First-principles data

When the bound vacancy–nitrogen pair in vanadium metal (V) in Im$\bar{3}$m, #229 (N adjacent to 5 V) is calculated with DFT (r2SCAN) (remark: run without spin, though r2SCAN would give the crystal moments; rough, from a coarse k-mesh), the relaxation volume is -0.8 Å³. We ran transition-state theory on rev-vdW-DF2//r²SCAN+rVV10 on the reaction N-H* + Zr(NMe2)4 → N-Zr(NMe2)3* + HNMe2 (first ligand exchange) on α-cristobalite SiO$_2$(101) at a coverage of 4.9 NH$_2$ nm⁻² (cell cross-section 1.63 nm² parallel to the surface) (remark: r2SCAN+rVV10 missed its lab check on barriers; the products lie above the transition state; the surface is metastable, as it has a lower form) and found that its log10 of the rate constant of crossing the barrier in s⁻¹ (from the adsorbed state, 100 °C) is 8.4, its log10 of the rate constant of crossing the barrier in s⁻¹ (from the adsorbed state, 200 °C) is 9.4, its log10 of the rate constant of crossing the barrier in s⁻¹ (from the adsorbed state, 300 °C) is 10.1 and its log10 of the rate constant of crossing the barrier in s⁻¹ (from the adsorbed state, 400 °C) is 10.5. We ran transition-state theory on rev-vdW-DF2//r²SCAN+rVV10 on the reaction SiMe3Cl → SiMe3* + Cl* (SiMe3Cl = chlorotrimethylsilane) on clean copper (111) surface (0.88 nm² surface unit cell, gas-phase pressure of 10 Pa) (remark: this method missed its lab check on sticking probabilities) and found that its Arrhenius activation energy of the reaction from the adsorbed state (250 °C) is 1.00 eV, its log10 of the rate constant of the reaction from the adsorbed state in s⁻¹ (250 °C) is 2.5, its log10 of the reverse rate constant in s⁻¹ (250 °C) is 1.5 and its log10 of the forward rate per site in s⁻¹, ignoring the reverse reaction (250 °C) is -5.6. We ran optB88-vdW//rev-vdW-DF2 on BH$_3$ adsorbed on the Mo(110) surface precovered with 10.7 × 10^14 O atoms/cm² (1.12 nm² of surface per periodic cell) (remark: the same calculation in rev-vdW-DF2 missed its lab check on clean surfaces; the layer has a lower arrangement that the search missed) and found that its adsorption energy (negative if bound) is -1.86 eV and its change in adsorption energy from the clean surface (positive if weaker) is 0.95 eV. We ran DFT (r2SCAN) on elemental gallium (Ga) in Cmcm, #63 (remark: not checked against measurements; the lattice has imaginary phonons at 295 K in one or more functionals) and found that its electron-phonon coupling constant λ is 1.04, its transport electron-phonon coupling constant λ_tr (along a) is 1.00, its transport electron-phonon coupling constant λ_tr (along b) is 0.903, its transport electron-phonon coupling constant λ_tr (along c) is 1.02 and its logarithmic average phonon energy ω_log is 8.42 meV. In the lab, Ga (Cmce) shows an electron–phonon coupling constant of 0.4 (by McMillan's formula, from Tc and Debye temperature, mu* = 0.1). When one impact of a neutral 25 eV Ar atom on initially bare Si(100), with buckled dimers (p(2×2)), after adding 13.5 F per nm² (incident along the normal, on a line that passes 1.99 Å from F 0.9 Å above the top and 1.23 Å from F 0.2 Å below the top, slab at 0 K) is calculated with PBEsol on r²SCAN geometries (remark: not checked against measurements; one trajectory, not a mean), the lasting energy change (of the relaxed slab and whatever left it, at rest, over the untouched slab and the free projectile) is 3.67 eV. We ran DFT (r2SCAN) on an interstitial C atom at the asymmetrical (3 $\bar{4}$ 0)/(2 $\bar{1}$1 10) boundary of a Σ75 (52.2°) bicrystal of CsCl-type NiAl (rank 3 among 108 sites, lowest MLIP energy first, solute density 0.81 nm⁻²) (remark: may depend on the cell's size) and found that its shortest C-Ni distance is 1.88 Å and its Voronoi volume of the C solute is 8.1 Å³. When the aqueous wet-etch step in which HF breaks the Si-Cl bond of SiH(SiH$_3$)$_2$-Cl (a cluster model for silicon previously etched with a halogen) (microsolvated by 3 extra waters, 1 mol/L etchant, associative route) is calculated with ωB97M-V/C-PCM//B3LYP-D4 (remark: this method missed its lab check), the Gibbs energy barrier at 25 °C (largest rise from the reactants or any minimum reached first) is 36.8 kJ/mol and the log10 of the Eyring rate per bond in s⁻¹ (25 °C, 1 mol/L of etchant) is 6.3. We ran rev-vdW-DF2 on r²SCAN+rVV10 geometries on the reaction Si-CH3 + H2O → Si-OH + CH4 of one molecule with one Si-CH3 bond in hydrogenated amorphous silicon carbide (a-SiC:H, 42 at.% H, Si$_{40}$C$_{44}$H$_{60}$ cell) (at one 1.88 Å bond picked for a low transition state, with the attacked Si bonded to 2 C and 2 Si, and the leaving C to 3 H and 1 Si at angles of 108°, 109° and 114° to the bond) (remark: barely checked against measurements; the glass is a bond-switching model; probably about 0.2 eV too low, to judge by coupled cluster on molecules) and found that its transition-state energy (relative to the free gas and the empty glass) is 1.54 eV and its activation barrier (from the molecule's lowest state beside the bond) is 1.59 eV. We ran rev-vdW-DF2 on Sn on Se's site in free-standing monolayer 2H-WSe2 (remark: such values missed their lab check) and found that its transition level above valence band (-1/-2) is 1.95 eV, its transition level below conduction band (-1/-2) is -0.35 eV and its transition level relative to the vacuum level (-1/-2) is -3.37 eV. When boron-doped wurtzite AlN (6.25% of cation sites) (fully relaxed, single Al$_{45}$B$_3$N$_{48}$ SQS) is calculated with DFT (LDA), the static permittivity perpendicular to c (at fixed strain) is 8.31 and the static permittivity along c (at fixed strain) is 9.76. When interstitial H near the interface of Al2O3 on As-terminated In0.5Ga0.5As(001) (in In$_{0.5}$Ga$_{0.5}$As at a distance of 1.2 Å from its lower As-terminated (001) interface with Al$_2$O$_3$ (no. 2), 1-fold As-coordinated at q = +1, 1-fold at q = -1) is calculated with TASK (remark: one site in one model; a metastable level in HSE06; the same calculation in HSE06 missed its lab check), the transition level above valence band of In0.5Ga0.5As (+1/0) is 0.83 eV.